Within rev-vdW-DF2, ScBr adsorbed on Al/Sc-terminated Al3Sc(111) precovered with 13.8 Al per nm² (1.16 nm² cell) is found to have a shortest bond from adsorbate Sc to surface Al of 2.81 Å and a Sc-Br bond length within the adsorbate of 2.46 Å.